Task: estimate the PET-MAD-S 1.6 (machine-learned potential) result for Pd2NbZr7 (Amm2) (remark: doubtful: the cell and its end members may not have kept one structure).
Answer: energy of mixing ΔE_mix (reference states: Nb4Pd and Zr4Pd, both in space group Fmmm) 1.779 meV per atom